changchengite (BiIrS) by HSE06 → formation energy per atom -0.4 eV/atom
Ga₄PAs₂N (Amm2, orthorhombic) by PBEsol → formation energy per atom -0.2 eV/atom
AlPtCoTi (I4̄m2, tetragonal) by PET-OMat-S (machine-learned potential) → formation energy per atom -0.8 eV/atom
In₂Hg₂Cu₂TeS₅ (P1, triclinic) by MACE-MPA-0 (machine-learned potential) → formation energy per atom -0.3 eV/atom
Ni₃Ti₄ (P6/mmm, hexagonal) by PBEsol → formation energy per atom -0.4 eV/atom
PbMgLi₂Se₃S (P1, triclinic) by optB88-vdW → formation energy per atom -1.0 eV/atom
VRuTa₃N₅ (P3m1, trigonal) by PBEsol → formation energy per atom -0.9 eV/atom
scandium tantalate (C2/m, monoclinic) by r²SCAN → formation energy per atom -3.5 eV/atom
LuSrSb (I4/mmm, tetragonal) by PBEsol → formation energy per atom -0.8 eV/atom
MgCdO2 (R-3m) by RPA@r2SCAN → formation energy per atom -2.1 eV/atom
InAu₂CuSb₂ (P4̄m2, tetragonal) by HSE06 (remark: doubtful: it includes the strain energy of another functional's geometry) → formation energy per atom 0.0 eV/atom
GaAl4As2Sb3 (I-4m2) by r²SCAN → formation energy per atom -0.3 eV/atom
Mg2CuInS4 (I-42m) by r2SCAN+D3(BJ)-ATM → formation energy per atom -1.2 eV/atom
Mo₂W₃Ta₂ (R3̄m, rhombohedral) by PET-MAD-S 1.6 (machine-learned potential) → formation energy per atom -0.1 eV/atom
orthorhombic zinc germanium nitride by LDA (remark: doubtful: it includes the strain energy of another functional's geometry) → formation energy per atom -0.6 eV/atom
SnHf₂Mg (P4/mmm, tetragonal) by r²SCAN → formation energy per atom -0.2 eV/atom
Ag₂KSbSe₃S (Cm, monoclinic) by PBEsol → formation energy per atom -0.3 eV/atom
AgY₅ (P4/mmm, tetragonal) by r²SCAN → formation energy per atom -0.1 eV/atom
Pt2CuGa2 (P-3m1) by PBEsol → formation energy per atom -0.5 eV/atom
Pt₃IrCa₂ (R3̄m, rhombohedral) by SCAN+rVV10 → formation energy per atom -1.0 eV/atom
CuHfGe (P4/nmm, tetragonal) by r2SCAN+SOC → formation energy per atom -0.5 eV/atom
Ag₂Au₅Cd (Immm, orthorhombic) by r²SCAN → formation energy per atom -0.1 eV/atom
ordered W₀.₅Mo₀.₅O₂ (R3m, rhombohedral) by rVV10 → formation energy per atom -2.0 eV/atom
RhMo₂Ti₂ (I4/mmm, tetragonal) by r²SCAN → formation energy per atom -0.5 eV/atom